Calculated properties

crystal  space group  system  method  result
LiBiTe₂  P4mm, no. 99  -  r²SCAN+D4  calculated density 6.34 g/cm³
Ba₂CdAs₂  Cmc2₁, no. 36  gap: HSE06, wavelength: 589, thickness: 500  r²SCAN+rVV10 with independent particles and HSE06's gap, at long wavelengths  long-wavelength refractive index (IPA) 3.06; IPA birefringence Δn(0) in the static limit 0.017
antiperovskite Mn₃ZnN  Pm3̄m, no. 221  -  r²SCAN  square root of the Fermi-surface average of v_F² 2.15 10⁵ m/s
Hg₂CdBr₆  C222, no. 21  -  r²SCAN+rVV10  V/N 32.6 Å³ per atom
rubidium dihydrogen phosphite  P1, no. 1  gap: G0W0  the Bethe-Salpeter equation (on r²SCAN's bands)  lowest singlet exciton binding energy from the Bethe–Salpeter equation 1.891 eV; energy separation from S_1 to the first bright excitonic state 0.000 meV; energy difference ΔE between the first non-dark singlet state and the lowest singlet state 0.000 meV; total oscillator strength of the first bright excitonic transition 0.21 per nm³; first bright exciton's oscillator strength in its most strongly absorbed polarisation 0.6 per nm³; ΔE_ST 294.2 meV
AuSiAs  Cmc2₁, no. 36  -  r²SCAN  net magnetic moment μ 0.00 μB per atom
RaAuH₂  I4/mcm, no. 140  -  GGA-PBEsol  electron-phonon resistivity at 300 K along the direction of highest conductivity 29.80 μΩ-cm; ratio of the resistivity along the least conductive direction to that along the most conductive 1.69; phonon contribution to the electrical resistivity at 77 K (Ziman formula) 7.12 μΩ-cm; temperature coefficient of resistivity (TCR) due to electron-phonon scattering at 300 K 0.408 % per K; Drude relaxation time at 300 K 7.4 fs; PBEsol plasma energy 4.38 eV
HfZr2  P6/mmm  -  GGA-PBEsol  calculated density 9.15 g/cm³; D(E_F) 0.72 per eV per atom
Ge₃Si₂H₂I₂  P3̄m1, no. 164  -  G0W0 with spin-orbit coupling  calculated band-gap energy 2.01 eV
KSbTe₂  C2/c, no. 15  -  HSE06  calculated smallest direct gap 1.42 eV
Sr₂Bi₃Sb₃  P4mm, no. 99  -  r²SCAN+rVV10  V/N 30.2 Å³ per atom
lead diformate  P2₁/c, no. 14  -  r²SCAN  ε_inf 3.11; lowest zone-centre optical mode frequency -29 cm⁻¹; highest phonon frequency at Γ with the non-analytical term correction 2995 cm⁻¹